First-principles data

| crystal | space group | system | theory | result |
|---|---|---|---|---|
| ZnHg2Te3 | P3m1, no. 156 | (11-20) surface, 9.0 Å film | DFT-PBEsol | γ_surf 0.18 J/m² |
| PdPt5Ge2Si | Amm2, no. 38 | - | PET-OMAD-S (machine-learned potential) | average volume per atom 14.8 Å³ per atom |
| Al4NiIrRu4 | P4mm, no. 99 | neutral point defect Ni_{Ir}, 40-atom cell | DFT-r2SCAN | electronic density of states near the Fermi level (within about 0.4 eV) 0.776 states/eV per atom |
| GaAgGeSe4 | I-4, no. 82 | neutral point defect V_{Ga}, 56-atom cell, from the pure elements | DFT-PBEsol | formation enthalpy 3.21 eV |